PET-MAD-S 1.6 (machine-learned potential) predicts that TaNbN2 in P-3m1 has a formation energy per atom of -1.30 eV/atom.

DFT (PBEsol) gives TaCuNiAl in P4mm a formation energy per atom of -0.28 eV/atom.

MACE-MPA-0 (machine-learned potential) predicts that LiSnP in P4/nmm has a formation energy per atom of -0.09 eV/atom.

DFT (PBEsol) gives MoNbAlC in P-6m2 a formation energy per atom of -0.40 eV/atom.